Simulation summary

We ran RPBE on a Ga dangling bond (backed by three N) near the interface of Si3N4 on the polar faces of GaN (0.6 Å into the GaN from interface 1, the Ga face, (0001), of GaN against Si3N4, total charge 0, reaction: Ga• + H2 → Ga-H + H) (remark: one path at one site in one model; an end point may not be fully relaxed; not checked against measurements) and found that its energy of the separated products relative to the separated reactants is 1.33 eV.